Simulation summary

When a perfect crystal of bcc Mo (T = 0 K, pulled ⊥ (310), fixed transverse lattice, no shear, minimal cell (no slip possible), σ > 0 in tension) is calculated with r2SCAN, the normal stress at 0% strain is -0.1 GPa, the normal stress at 3% strain is 12.6 GPa, the normal stress at 6% strain is 22.6 GPa, the normal stress at 9% strain is 30.6 GPa, the normal stress at 12% strain is 36.4 GPa and the normal stress at 15% strain is 39.9 GPa. We ran r2SCAN on a substitutional selenium impurity at the Σ5 (310)[001] symmetric tilt grain boundary in face-centered cubic copper (40-site bicrystal, 3.6 Å wide at its narrowest, GBs every 12 Å, one Se atom per 0.20 nm² of GB, strained along the GB normal at 0 K with lateral lattice constants fixed, ε = 0 at the pristine bicrystal length, positive = tensile) (remark: not fully relaxed) and found that its normal stress at 13.5% strain is 7.9 GPa and its normal stress at 15% strain is 7.3 GPa. When a perfect crystal of CsCl-type NiAl (T = 0 K, pulled ⊥ (111), fixed transverse lattice, no shear, minimal cell (no slip possible), σ > 0 in tension) is calculated with r2SCAN, the normal stress at 18% strain is 28.6 GPa, the normal stress at 21% strain is 29.4 GPa, the normal stress at 24% strain is 29.8 GPa, the normal stress at 27% strain is 29.9 GPa, the normal stress at 27.75% strain is 29.8 GPa and the normal stress at 28.5% strain is 29.7 GPa. When interstitial B at the Σ3 (111)[1-10] symmetric tilt grain boundary in bcc W (one B atom per 0.17 nm² of boundary, pulled along its normal at 0 K with the lateral lattice held, 30-site bicrystal 4.5 Å across at its narrowest with boundaries 14 Å apart, strain counted from the clean bicrystal's length, tension positive) is calculated with RPBE, the normal stress at 0% strain is -6.1 GPa, the normal stress at 3% strain is 7.4 GPa, the normal stress at 6% strain is 17.8 GPa, the normal stress at 9% strain is 25.3 GPa, the normal stress at 12% strain is 30.8 GPa and the normal stress at 15% strain is 35.0 GPa. We ran PBEsol on Hg substituting for Al at the Σ5 (210)[001] symmetric tilt grain boundary in fcc Al (one Hg atom per 0.18 nm² of boundary, pulled along its normal at 0 K with the lateral lattice held, 32-site bicrystal 4.0 Å across at its narrowest with boundaries 15 Å apart, strain counted from the clean bicrystal's length, tension positive) and found that its normal stress at 16.5% strain is 8.2 GPa and its normal stress at 17.25% strain is 8.3 GPa. We ran PBEsol on a perfect crystal of CsCl-type IrAl (pulled normal to (111) at 0 K with the lateral lattice held and no shear, in its smallest cell, which allows no slip, tension positive) and found that its normal stress at 0% strain is 0.0 GPa, its normal stress at 3% strain is 11.1 GPa, its normal stress at 6% strain is 19.0 GPa, its normal stress at 9% strain is 24.6 GPa, its normal stress at 12% strain is 28.7 GPa and its normal stress at 15% strain is 31.6 GPa.